DFT results

With PBEsol ΔSCF on r2SCAN+rVV10 geometries, we obtain for a surface N atom (bonded to 2 H and Ga, and to Hf of the adsorbate; 0.1 Å above the adsorbate-free surface's top heavy atom; one of 2 alike) beside intact adsorbed HfCl4 on GaN(10-10) with coadsorbed NH2 and H, one on each first-layer Ga and N atom, respectively (adsorbed at an areal density of 1.01/nm²) (remark: its lab check passed, but had no case like this) a N 1s BE (vs. E_vac of the adsorbate-free surface, one-point calibration to experiment) of 402.66 eV and a ΔE_B(N 1s) relative to the substrate line of 1.42 eV. With PBEsol ΔSCF on r2SCAN+rVV10 geometries, we obtain for an N atom (in NH3, which has no bond to the surface; bonded to 3 H; accepting an H bond from N, donating an H bond to N) of reacted NH2 (turned into NH3 (with H from the slab, with no bond to the surface)) on TiN(111) with a complete NH monolayer at the would-be N positions (adsorbed at an areal density of 1.08/nm²) (remark: its lab check passed, but had no case like this; an idealized termination; other products may be lower; a charge-transfer final state, so the main line may lie higher) a N 1s core-level binding energy (CLBE, Fermi-level reference, aligned to one measured peak) of 399.70 eV and a ΔE_B(N 1s) relative to the substrate line of 2.26 eV.